gas-phase adduct of SiCl3OH with H2O preceding protonolysis to SiCl2(OH)2 and HCl, singlet by ωB97X-D3(BJ) → H-Cl distance (bond that the reaction forms) 3.21 Å, H-Cl Mayer bond order (bond that the reaction forms) 0.00